* HgZn<sub>2</sub>S<sub>2</sub>Te (P3m1): Stillinger-Weber (force field) c<sub>44</sub> 21.85 GPa, VRH Poisson's ratio 0.360, longitudinal sound speed in the polycrystalline material 4.621 km s⁻¹, transverse acoustic velocity v<sub>T</sub> in polycrystalline form 2.160 km s⁻¹, θ<sub>D</sub>^el 250.6 K
* AgIn2AsS2 (I-4m2): DFT-PBEsol c<sub>44</sub> 22.74 GPa, VRH Poisson's ratio 0.361, longitudinal sound speed in the polycrystalline material 4.023 km s⁻¹, transverse acoustic velocity v<sub>T</sub> in polycrystalline form 1.875 km s⁻¹, θ<sub>D</sub>^el 214.2 K
* CrMnPt<sub>4</sub>Al<sub>2</sub> (P4/mmm): SevenNet-l3i5 (machine-learned potential) (remark: not the ground state) c<sub>44</sub> 67.96 GPa, VRH Poisson's ratio 0.391, longitudinal sound speed in the polycrystalline material 4.306 km s⁻¹, transverse acoustic velocity v<sub>T</sub> in polycrystalline form 1.823 km s⁻¹, θ<sub>D</sub>^el 250.6 K
* Rh<sub>3</sub>Ni<sub>3</sub>Ag<sub>2</sub>Al<sub>8</sub> (P4/mmm), on the lattice of Rh3Ni3Cu2Al8: PET-OMat-S (machine-learned potential) c<sub>44</sub> 117.0 GPa, VRH Poisson's ratio 0.344, longitudinal sound speed in the polycrystalline material 6.270 km s⁻¹, transverse acoustic velocity v<sub>T</sub> in polycrystalline form 3.056 km s⁻¹, θ<sub>D</sub>^el 435.4 K
* LaLuN<sub>2</sub> (P4/mmm): PET-OMat-S (machine-learned potential) c<sub>44</sub> 95.46 GPa, VRH Poisson's ratio 0.230, longitudinal sound speed in the polycrystalline material 5.442 km s⁻¹, transverse acoustic velocity v<sub>T</sub> in polycrystalline form 3.223 km s⁻¹, θ<sub>D</sub>^el 420.0 K
* TaAu<sub>2</sub>Cu (P4/mmm): EAM (force field) (remark: doubtful: it relaxed to a cell whose proportions differ from the given one's by over 8%) c<sub>44</sub> 61.31 GPa, VRH Poisson's ratio 0.421, longitudinal sound speed in the polycrystalline material 3.054 km s⁻¹, transverse acoustic velocity v<sub>T</sub> in polycrystalline form 1.127 km s⁻¹, θ<sub>D</sub>^el 149.8 K
* HfFeSb (P6<sub>3</sub>mc): SevenNet-0 (machine-learned potential) c<sub>44</sub> 39.82 GPa, VRH Poisson's ratio 0.379, longitudinal sound speed in the polycrystalline material 4.021 km s⁻¹, transverse acoustic velocity v<sub>T</sub> in polycrystalline form 1.774 km s⁻¹, θ<sub>D</sub>^el 226.8 K
* CoPt<sub>3</sub>Al<sub>12</sub> (P4/mmm): EAM (force field) c<sub>44</sub> 60.12 GPa, VRH Poisson's ratio 0.339, longitudinal sound speed in the polycrystalline material 5.504 km s⁻¹, transverse acoustic velocity v<sub>T</sub> in polycrystalline form 2.717 km s⁻¹, θ<sub>D</sub>^el 365.9 K
* ordered Cs<sub>1.5</sub>Rb<sub>0.5</sub>S (P-4m2): SevenNet-l3i5 (machine-learned potential) c<sub>44</sub> 2.78 GPa, VRH Poisson's ratio 0.339, longitudinal sound speed in the polycrystalline material 2.391 km s⁻¹, transverse acoustic velocity v<sub>T</sub> in polycrystalline form 1.181 km s⁻¹, θ<sub>D</sub>^el 110.6 K
* ordered Hg<sub>0.6</sub>Zn<sub>0.4</sub>S (I-4m2): Stillinger-Weber (force field) c<sub>44</sub> 20.00 GPa, VRH Poisson's ratio 0.369, longitudinal sound speed in the polycrystalline material 4.019 km s⁻¹, transverse acoustic velocity v<sub>T</sub> in polycrystalline form 1.831 km s⁻¹, θ<sub>D</sub>^el 216.5 K
* VTaGe (I4/mmm): DFT (r2SCAN) (remark: doubtful: the cell is unstable against strain in DFT) c<sub>44</sub> 33.84 GPa, VRH Poisson's ratio 0.402
* MgHfBi (P4/nmm): PET-OMat-S (machine-learned potential) c<sub>44</sub> 16.12 GPa, VRH Poisson's ratio 0.332, longitudinal sound speed in the polycrystalline material 3.129 km s⁻¹, transverse acoustic velocity v<sub>T</sub> in polycrystalline form 1.570 km s⁻¹, θ<sub>D</sub>^el 180.4 K
* Co9ZnGa2 (P4/mmm): PET-OMat-S (machine-learned potential) c<sub>44</sub> 81.61 GPa, VRH Poisson's ratio 0.366, longitudinal sound speed in the polycrystalline material 5.240 km s⁻¹, transverse acoustic velocity v<sub>T</sub> in polycrystalline form 2.405 km s⁻¹, θ<sub>D</sub>^el 356.6 K
* Co<sub>2</sub>FeB<sub>2</sub> (P4/mbm): SevenNet-0 (machine-learned potential) c<sub>44</sub> 126.8 GPa, VRH Poisson's ratio 0.369, longitudinal sound speed in the polycrystalline material 6.988 km s⁻¹, transverse acoustic velocity v<sub>T</sub> in polycrystalline form 3.179 km s⁻¹, θ<sub>D</sub>^el 521.7 K
* VPd<sub>5</sub>As (P4/mmm): PET-OMat-S (machine-learned potential) c<sub>44</sub> 70.22 GPa, VRH Poisson's ratio 0.350, longitudinal sound speed in the polycrystalline material 4.707 km s⁻¹, transverse acoustic velocity v<sub>T</sub> in polycrystalline form 2.261 km s⁻¹, θ<sub>D</sub>^el 301.5 K
* K3RbMgP2 (R3m): PET-MAD-S 1.6 (machine-learned potential) c<sub>44</sub> 3.98 GPa, VRH Poisson's ratio 0.330, longitudinal sound speed in the polycrystalline material 3.716 km s⁻¹, transverse acoustic velocity v<sub>T</sub> in polycrystalline form 1.870 km s⁻¹, θ<sub>D</sub>^el 186.1 K